Computed values

r²SCAN+rVV10 gives AgAu2NpSe6 in C2/m (remark: the magnetic order is undecided) a largest local moment of 3.05 μB, a magnetisation μ0M of 0.00 T and a magnitude of the spin polarization at the Fermi level of 0.00 %.

hybrid DFT (HSE06) predicts that MgO3Tc in R3c has a largest local moment of 1.68 μB, a magnetisation μ0M of 0.00 T and an energy by which FM order is favored over the best competing order of -99 meV per magnetic atom.

DFT (r2SCAN) gives Pd2Si2TiV in Pmn21 (remark: the magnetic order is undecided) a largest local moment of 1.58 μB, a magnetisation μ0M of 0.14 T, a magnitude of the spin polarization at the Fermi level of 5 % and an energy by which FM order is favored over the best competing order of 1.3 meV per magnetic atom.

r²SCAN+U+rVV10 gives Mo2NiO7 in P-1 (remark: the magnetic order is undecided) a largest local moment of 1.70 μB, a magnetisation μ0M of 0.00 T and an energy by which FM order is favored over the best competing order of 0.0 meV per magnetic atom.

hybrid DFT (HSE06) predicts that Sr2MgOsO6 in I4/m has a largest local moment of 0.87 μB, a magnetisation μ0M of 0.00 T and an energy by which FM order is favored over the best competing order of -20 meV per magnetic atom.

r²SCAN+U predicts that Na2O15V6 in P21/m has a largest local moment of 0.42 μB, a magnetisation μ0M of 0.03 T, a magnitude of the spin polarization at the Fermi level of 34 % and an energy by which FM order is favored over the best competing order of -6 meV per magnetic atom.

DFT (r2SCAN) gives Co9Ni3ScSn9Zr8 in P31m a largest local moment of 1.36 μB and an energy by which FM order is favored over the best competing order of -20 meV per magnetic atom.

DFT (r2SCAN) predicts that Fe4In2O9 in P-3c1 has a largest local moment of 3.80 μB, a magnetisation μ0M of 0.00 T and an energy by which FM order is favored over the best competing order of -241 meV per magnetic atom.

DFT (r2SCAN) predicts that Cs2Cm2O5 in Fmmm (remark: the magnetic order is undecided) has a largest local moment of 5.97 μB and a magnetisation μ0M of 0.69 T.

DFT (r2SCAN) gives BaMn3S4 in I-42d a largest local moment of 4.09 μB, a magnetisation μ0M of 0.30 T and an energy by which FM order is favored over the best competing order of -336.9 meV per magnetic atom.

r²SCAN+rVV10 gives Al2As4W in P1 (remark: the magnetic order is undecided) a largest local moment of 0.09 μB, a magnetisation μ0M of 0.00 T, a magnitude of the spin polarization at the Fermi level of 16 % and an energy by which FM order is favored over the best competing order of 2 meV per magnetic atom.

r²SCAN+rVV10 predicts that CoMoS6Ti in Pm has a largest local moment of 1.12 μB and a magnitude of the spin polarization at the Fermi level of 54 %.

r²SCAN+rVV10 predicts that CrHfNSe2 in P-3m1 (remark: the magnetic order is undecided) has a largest local moment of 2.91 μB, a magnetisation μ0M of 0.40 T and an energy by which FM order is favored over the best competing order of 0.0 meV per magnetic atom.

r²SCAN+rVV10 predicts that CuF8Ta in C2221 has a largest local moment of 1.16 μB, a magnetisation μ0M of 0.00 T and an energy by which FM order is favored over the best competing order of -162 meV per magnetic atom.

r²SCAN+U gives NiFe2O4 in Imma a largest local moment of 3.96 μB, a magnetisation μ0M of 0.32 T and an energy by which FM order is favored over the best competing order of -187 meV per magnetic atom. When NiFe2O4 (inverse spinel, Fd-3m) is measured, the ordered moment is 4.73 μB (for Fe, octahedral B site, neutron diffraction). When NiFe2O4 (spinel, Fd-3m) is measured, the saturation magnetisation is 0.339 T (290 K).

r²SCAN+rVV10 predicts that Nb2Se5Zn2 in P3 (remark: the magnetic order is undecided) has a largest local moment of 1.14 μB, a magnetisation μ0M of 0.04 T, a magnitude of the spin polarization at the Fermi level of 52 % and an energy by which FM order is favored over the best competing order of 2 meV per magnetic atom.